Simulation summary

Task: estimate the CCSD(T)-corrected RPA+rSE//r²SCAN+rVV10 result for α-quartz SiO₂(0001) (9.7 geminal silanols per nm²) with adsorbed RuO₄ (coverage 0.70 per nm², intact) (remark: not checked against measurements).
Answer: adsorbate binding energy Eb (more negative = stronger binding) -0.35 eV

Task: estimate the HSE06 result for the Ti interstitial in 4H-silicon carbide [#186] (net spin 3 μB at charge +1 and 2 μB at charge 0) (remark: the spin is unsure; such barriers missed their lab check, and real ones can be far lower).
Answer: nonradiative electron capture barrier in the Marcus approximation, charge state +1 before capture 0.00 eV

Q: What does r2SCAN give for hafnium oxide (HfO₂) [#14] (baddeleyite structure, axes a < b < c, β = 100°, in biaxial tension in (100), equal strains in the plane, free along its normal) (remark: on a k-mesh that may miss the band edges)?
A: The calculated band gap at 0% biaxial strain is 4.55 eV, the calculated band gap at 0.8% biaxial strain is 4.54 eV, the calculated band gap at 2% biaxial strain is 4.54 eV, the calculated band gap at 3% biaxial strain is 4.44 eV, the calculated band gap at 4% biaxial strain is 4.38 eV and the calculated band gap at 4.8% biaxial strain is 4.39 eV.

Q: What does r2SCAN give for Cl substituting for Mo at the coincidence interface of tetragonal MoSi2(110) with bcc Ta(110) (most stable site, one solute atom per 1.06 nm², matched at 3:7 surface cells, rotated by 24.7°, Ta strained by 1.4% and -3.1%) (remark: an idealized interface, with no sites tried inside the Ta; a lower, rearranged form isn't counted)?
A: The nearest Ta neighbour distance from the Cl solute is 2.30 Å, the nearest Si neighbour distance from the Cl solute is 2.70 Å, the q_Bader of the Cl solute is -0.86 e and the chlorine solute atomic volume from Voronoi analysis is 15.1 Å3.

Task: estimate the HSE06-D3//r²SCAN+rVV10 result for BCl3 adsorbed on Si(111), with one Cl on each top Si atom (coverage 0.87 per nm², intact) (remark: not checked against measurements).
Answer: adsorbate binding energy Eb (more negative = stronger binding) -0.32 eV

Q: What does HSE06 give for a Si–vacancy defect pair (Si_Ga–Vac_In) in IGZO (InGaZnO₄) [#10] (with its cations ordered, in its lowest form at each charge) (remark: the supercell may bias an open shell's anisotropy; not checked against measurements)?
A: The linear strain dependence of the formation energy under in-plane biaxial tension on (001), defect charge -1, Fermi level pinned at the valence band edge is 120 meV/% and the dE_f/dε (uniaxial stress ∥ [100], tensile ε > 0, q = -1, EF = E_VBM) is 40 meV/%.

Task: estimate the TASK result for SrAg2Ge2 [I4/mmm] (remark: not checked against measurements).
Answer: Fermi surface area (both spin channels included) 19.2 Å⁻², average Fermi velocity 9.60 ×10⁵ m/s and DOS at EF 0.277 states/(eV atom)

Q: What does r²SCAN ΔSCF on r²SCAN+rVV10 geometries give for a surface O atom (bonded to H and 2 La, and to Zr of the adsorbate; donating an H bond to O; 0.1 Å above the adsorbate-free surface's top heavy atom) beside the adsorbed product of the step O-H* + ZrCp(NMe2)3 → O-Zr(C5H5)(NMe2)2* + HNMe2 on hydroxylated h-La₂O₃(0001) with 10.0 OH nm⁻² (coverage 0.83 per nm²) (remark: its lab check passed, but had no case like this; one of several forms of this termination; the surface is metastable, as it has a lower form; the product may have lower forms; a little less sure, as it converged slowly)?
A: The O 1s XPS peak position on a binding-energy scale zeroed at the adsorbate-free surface's vacuum level and calibrated with one measured line is 534.59 eV.